Computed values

compound & system & functional & remark & average static electronic dipole polarizability [Å3] \\
\hline
gaseous Hf(NMe2)2(OEt) & name: bis(dimethylamido)(ethoxo)hafnium & ωB97M-V without VV10//ωB97X-D3(BJ) & not checked against measurements & 23.3 \\
gaseous TeO2F & name: fluorodioxotellurium & ωB97M-V without VV10//ωB97X-D3(BJ) & not checked against measurements & 6.42 \\
gaseous Pd(PMe3) & name: (trimethylphosphine)palladium & ωB97M-V without VV10//ωB97X-D3(BJ) & not checked against measurements & 15.0 \\
gaseous GaCl3(AsH3) & name: (arsine)trichlorogallium & ωB97M-V without VV10//ωB97X-D3(BJ) & not checked against measurements & 15.4 \\
gaseous SbO(OH) & name: hydroxooxoantimony & ωB97M-V without VV10//ωB97X-D3(BJ) & not checked against measurements & 6.63 \\
gaseous CHFI2 & name: fluorodiiodomethane & ωB97M-V without VV10//ωB97X-D3(BJ) & not checked against measurements & 12.4 \\
gaseous GeMe3(iPr) & name: isopropyltrimethylgermane & ωB97M-V without VV10//ωB97X-D3(BJ) & not checked against measurements & 15.9 \\
gaseous ZrCl3(dmp) & name: trichloro(3-dimethylaminopropyl)zirconium & ωB97M-V without VV10//ωB97X-D3(BJ) & not checked against measurements & 22.4 \\
gaseous LuOF & name: fluorooxolutetium & ωB97M-V without VV10//ωB97X-D3(BJ) & not checked against measurements & 5.46 \\
gaseous Si(SiH3)Cl3 & name: trichloro(silyl)silane & ωB97M-V without VV10//ωB97X-D3(BJ) & not checked against measurements & 14.3 \\
gaseous Al(OH)2 & name: dihydroxoaluminium & ωB97M-V without VV10//ωB97X-D3(BJ) & not checked against measurements & 6.76 \\
gaseous Pt(PF3) & name: (trifluorophosphine)platinum & ωB97M-V without VV10//ωB97X-D3(BJ) & not checked against measurements & 8.72 \\
gaseous Ir(SiH3)(CO) & name: carbonyl(silyl)iridium & ωB97M-V without VV10//ωB97X-D3(BJ) & not checked against measurements & 12.6 \\
gaseous S(OH)(OiPr) & name: hydroxo(isopropoxo)sulfur & ωB97M-V without VV10//ωB97X-D3(BJ) & not checked against measurements & 10.4 \\
gaseous SnCl3(OMe) & name: trichloro(methoxo)tin & ωB97M-V without VV10//ωB97X-D3(BJ) & not checked against measurements & 14.1 \\
gaseous Al(CF3)3 & name: tris(trifluoromethyl)aluminium & ωB97M-V without VV10//ωB97X-D3(BJ) & not checked against measurements & 10.4 \\
gaseous CoOCl2 & name: dichlorooxocobalt & ωB97M-V without VV10//ωB97X-D3(BJ) & not checked against measurements & 9.97 \\
gaseous S(OMe)2 & name: dimethoxosulfur & ωB97M-V without VV10//ωB97X-D3(BJ) & not checked against measurements & 8.59 \\
gaseous RuMeF & name: fluoro(methyl)ruthenium & ωB97M-V without VV10//ωB97X-D3(BJ) & not checked against measurements & 7.54 \\
gaseous SiEt3 & name: triethylsilicon & ωB97M-V without VV10//ωB97X-D3(BJ) & not checked against measurements & 16.1 \\
gaseous La(vinyl)Cl2 & name: dichloro(vinyl)lanthanum & ωB97M-V without VV10//ωB97X-D3(BJ) & not checked against measurements & 14.5 \\
gaseous HfHF3 & name: trifluorohydridohafnium & ωB97M-V without VV10//ωB97X-D3(BJ) & not checked against measurements & 5.67 \\
gaseous YMe2(OH) & name: hydroxodimethylyttrium & ωB97M-V without VV10//ωB97X-D3(BJ) & not checked against measurements & 10.8 \\
gaseous TiCl3(acac) & name: (acetylacetonato)trichlorotitanium & ωB97M-V without VV10//ωB97X-D3(BJ) & not checked against measurements & 23.0 \\